Simulation summary

crystal, system, functional, remark, result
2H-AlN, "Sc(Al)-C(N) pair, charge 0, spin 1/2, about C3v symmetry, nucleus: Sc with 3 N at 2.04 to 2.05 Å and 1 C at 2.12 Å, part of the defect, 2.12 Å from the atom with the most spin", r2SCAN on HSE06 geometries, transition-metal guests' couplings missed their lab check, scandium-45 isotropic hyperfine constant 322 MHz; b(⁴⁵Sc) (where A_∥ = a + 2b) 32.1 MHz
product complex of the gas-phase ligand exchange MoO2(acac)2 + SiH2Cl2 → MoO2(acac)Cl + SiH2ClOC(CH3)(CHC(CH3)(O)), singlet; acac: acetylacetonate, ωB97M-V//ωB97X-D3(BJ), not checked against measurements, ΔH_298 with respect to the isolated reactants -35.2 kJ/mol
non-crystalline In–Ga–Zn oxide with [In]:[Ga]:[Zn] = 2:1:3, "O atom (bonded to 3 In and 1 Zn at 2.10 to 2.26 Å), defect-free, quenched sample 5", r2SCAN with semicore states, such values missed their lab check; a learned potential made the glass, NQCC C_Q for ¹⁷O 2.62 MHz
α-cristobalite SiO2(101) with 4.9 single silanols per nm², "etch step (*O)3Si(CH3) + HCl(g) → (*O)3SiCl + CH4(g) (HCl replacing CH3), 1.63 nm² cell", r2SCAN+rVV10, not checked against measurements, adsorption energy ΔE_ads of the unreacted species (more negative = more strongly bound) -0.48 eV
"bare θ-TaN(0001), ending in Ta", "O atom (in CH2O; bonded to H and C, and to Ta of the surface) of reacted HCOOH (split into CH2O (on Ta) and O (on Ta)), coverage 1.12 per nm²", PBEsol ΔSCF on r2SCAN+rVV10 geometries, "not checked against measurements; the surface is metastable, as it has a lower form; other products may be lower", "O 1s BE shift (adsorbate-free surface WF added, ref. O bound to H and C in HCOOH gas) -2.83 eV"
amorphous InGaZnO4 of low density (5.53 g/cm³), "O atom (bonded to 2 Ga and 1 Zn; to 1 In, 2 Ga and 1 Zn without the defect; 1.48 Å from the defect) at an O vacancy (charge +2; the missing O was bonded to 1 In, 1 Ga and 2 Zn; nearest metals Zn at 1.5 Å, Ga at 2.3 Å, In at 2.4 Å, Ga at 3.2 Å and Zn at 3.3 Å)", r2SCAN meta-GGA, such values missed their lab check; a learned potential made the glass, NQCC C_Q for ¹⁷O 4.70 MHz; asymmetry η_Q of the quadrupole coupling tensor 0.50
reaction Cu(dmap)2* → Cu(CH3N(CH3)CH2CH(CH2)O)(dmap)* + H* on Al-terminated θ-CuAl2(001) precovered with 16.4 H per nm², "1.83 nm² cell, dmap: 1-dimethylamino-2-propoxide", rev-vdW-DF2, "the barrier may be far too high, as the path may not begin at the reactant's lowest pose; the surface itself rearranges; the layer rearranges into a higher form than its reference, and a lower one may exist; may include a further rebuilding of the surface", C-H separation at the saddle point for the dissociating bond 1.96 angstrom; magnitude of the TS imaginary frequency with the slab atoms held fixed 771 cm-1; ZPE difference between transition state and initial state -0.25 eV
Sn on Ga's site with added H near the interface of amorphous Al2O3 on β-Ga2O3(-201), 0.5 Å into the β-Ga2O3 from interface 1, HISS, one site in one model; not checked against measurements, energy required to remove the H atom to a free neutral atom at fixed defect charge +1 1.18 eV; binding energy (positive if bound) relative to a free H atom (Fermi level at the VBM of β-Ga2O3) 6.26 eV; binding energy (positive if bound) relative to a free H atom (Fermi level at mid-gap of β-Ga2O3) 3.58 eV
amorphous oxide of In and Ga in the atomic ratio 1:2, "O atom (bonded to 1 In and 3 Ga; 3.24 Å from the defect) at an O vacancy (charge 0; the missing O was bonded to 1 In and 2 Ga; nearest metals Ga at 1.2 Å, In at 2.2 Å, Ga at 2.6 Å, Ga at 2.8 Å and Ga at 3.5 Å)", r2SCAN meta-GGA, not checked against measurements; a learned potential made the glass; with the core hole its sign may differ, initial-state chemical shift of the O 1s binding energy from its mean in the defect-free film 0.26 eV; defect-induced initial-state shift in the O 1s binding energy of the same atom -0.32 eV
an N vacancy with added OH near the interface of Si3N4 on Si(001), 0.1 Å into the Si from interface 1, r2SCAN meta-GGA, one site in one model; one charge is only metastable; the passivant doesn't stay bonded at the defect; the same calculation in HSE06 missed its lab check, +2/0 CTL with respect to the VBM of Si -0.44 eV; +1/0 CTL with respect to the VBM of Si -0.92 eV; 0/-1 CTL with respect to the VBM of Si 2.21 eV; 0/-2 CTL with respect to the VBM of Si 1.70 eV; -1/-2 CTL with respect to the VBM of Si 1.20 eV
a parallel bilayer of MgBr2 on GaSe sliding from AbbA BcA to AbbA CaB stacking, "sites lettered from the bottom, anions in capitals, strained to a common lattice", r2SCAN+rVV10, not checked against measurements; the shear stress is rough, peak interlayer shear stress (out of AbbA BcA stacking) 223 MPa
clean Ru(0001) surface, "O atom (bonded to C and Ru; O-C 1.25 Å, O-Ru 2.11 Å) of intact adsorbed Ru(acac)3, coverage 0.63 per nm²", RPBE ΔSCF on r2SCAN+rVV10 geometries, "its lab check passed, but had no case like this; partly dissociated, with a bond stretched by over 18%", "O 1s binding energy (referenced to the Fermi level, calibrated to one measured line) 530.89 eV"